DFT results

1. Ca4FeNi2C5 (space group C2/m), +3% biaxial strain in the (001) plane, other dimensions held: MACE-MPA-0 (machine-learned potential) (remark: not the ground state) elastic strain energy 13.34 meV per atom, average in-plane stress (tensile positive) 4.148 GPa
2. trigonal ErO8Rb3V2 (space group P-3m1), +2.4% biaxial strain in the (11-20) plane, other dimensions held: CHGNet 0.3.0 (machine-learned potential) (remark: not the ground state) elastic strain energy 5.688 meV per atom, average in-plane stress (tensile positive) 1.957 GPa
3. monoclinic Cl6MgZn2 (space group C2/m), -0.75% biaxial strain in the (001) plane: rVV10 elastic strain energy 0.465 meV per atom, average in-plane stress (tensile positive) -0.429 GPa
4. monoclinic CoNb2Ru8Ta (space group Cm), -1% biaxial strain in the (001) plane: MACE-MPA-0 (machine-learned potential) elastic strain energy 4.389 meV per atom, average in-plane stress (tensile positive) -4.899 GPa
5. tetragonal Ag5AsSc (space group P4/mmm), -1% biaxial strain in the (001) plane: SevenNet-l3i5 (machine-learned potential) elastic strain energy 0.802 meV per atom, average in-plane stress (tensile positive) -0.654 GPa
6. Gd3S2F4 (space group I4/mmm), +1.5% uniaxial strain along [001]: PET-OMat-S (machine-learned potential) elastic strain energy 1.335 meV per atom, uniaxial normal stress (compression negative) 1.667 GPa
7. cubic MgMnNb6 (space group Pm-3), -0.8% uniaxial strain along [111]: OFR2 elastic strain energy 0.323 meV per atom, uniaxial normal stress (compression negative) -0.716 GPa
8. Ba5SrTi4O14 (space group Amm2), +0.5% uniaxial strain along [001]: CHGNet 0.3.0 (machine-learned potential) elastic strain energy 0.097 meV per atom, uniaxial normal stress (compression negative) 0.480 GPa
9. tetragonal Cu4Hg5Mn (space group P4/mmm), +1.2% biaxial strain in the (001) plane: DFT (r2SCAN) (remark: doubtful) elastic strain energy 1.377 meV per atom
10. monoclinic Pt2Se6Zr (space group C2/m), -1.2% biaxial strain in the (001) plane: PET-MAD-S 1.6+D3(BJ) (machine-learned potential) elastic strain energy 1.635 meV per atom, average in-plane stress (tensile positive) -0.983 GPa
11. trigonal NbTa5 (space group P-3m1), +0.75% uniaxial strain along [0001]: SevenNet-l3i5 (machine-learned potential) elastic strain energy 0.125 meV per atom, uniaxial normal stress (compression negative) 0.293 GPa
12. rhombohedral Cu6Ta7 (space group R-3m), +1.5% biaxial strain in the (0001) plane, other dimensions held: PET-MAD-S 1.6 (machine-learned potential) elastic strain energy 8.669 meV per atom, average in-plane stress (tensile positive) 5.960 GPa
13. WInO4 (space group P-3m1), -3% biaxial strain in the (10-10) plane, other dimensions held: DFT-PBEsol elastic strain energy 10.66 meV per atom, average in-plane stress (tensile positive) -3.010 GPa
14. rhombohedral Cd2S2Te3Zn3 (space group R3m), +2% biaxial strain in the (0001) plane, other dimensions held: PET-OMat-S+D3(BJ) (machine-learned potential) elastic strain energy 7.497 meV per atom, average in-plane stress (tensile positive) 2.114 GPa
15. monoclinic La2LiO6Ru (space group C2/m), -2.4% biaxial strain in the (001) plane: SevenNet-l3i5 (machine-learned potential) elastic strain energy 8.306 meV per atom, average in-plane stress (tensile positive) -4.541 GPa
16. Ta2Mo5 (space group R-3m), +2% biaxial strain in the (10-10) plane: PET-OMat-S (machine-learned potential) elastic strain energy 14.19 meV per atom, average in-plane stress (tensile positive) 6.835 GPa